DFT results

compound; space group; system; method; result
Ni3IrSi8; Pm-3m; (111) surface, sites: 1; RPA, on RPBE's structures; E_ads(H) from the RPA -0.02 eV
intermetallic Sc2Pd3Ag3; Pmmm; (001) slab, sites: 1; RPA, on RPBE's structures; E_ads(H) from the RPA -0.38 eV
L12 CrPd3; -; (111) slab; RPA, on RPBE's structures; E_ads(H) from the RPA -0.55 eV
Co2AlGe2; P-3m1; (0001) surface, sites: 1; RPA, on RPBE's structures; E_ads(H) from the RPA 0.13 eV
Sr2Pt2Cu; Immm; (112) surface; RPA, on RPBE's structures; E_ads(H) from the RPA -0.60 eV
palladium beryllium antimonide (Pd6BeSb2); P-62m; (10-10) slab, sites: 1; RPA, on RPBE's structures; "E_ads(H) from the RPA -0.32 eV; E_ads(S) from the RPA -1.10 eV; E_ads(H) − E_ads(S) (RPA) 0.77 eV"
intermetallic ScAu2; I4/mmm; (110) slab, sites: 1; RPA, on RPBE's structures; E_ads(H) from the RPA -0.14 eV
nickel aluminum germanide (Ni2AlGe3); C2221; (110) slab; RPA, on RPBE's structures; "E_ads(H) from the RPA -0.34 eV; CO adsorption energy (RPA) -1.03 eV; ΔE_H* − ΔE_CO* at the RPA level 0.69 eV"
BaRu2O6; P-31m; (10-11) surface, sites: 1; RPA, on RPBE's structures; E_ads(H) from the RPA -1.02 eV
L12 VPd3; -; (111) slab, sites: 1; RPA, on RPBE's structures; E_ads(H) from the RPA -0.56 eV
intermetallic Pd4Au3Pb; I4/mmm; (001) slab; RPA, on RPBE's structures; "E_ads(H) from the RPA -0.38 eV; CO adsorption energy (RPA) -1.07 eV; ΔE_H* − ΔE_CO* at the RPA level 0.69 eV"
intermetallic HfNiBi; F-43m; (110) slab, sites: 1; RPA, on RPBE's structures; E_ads(H) from the RPA -0.98 eV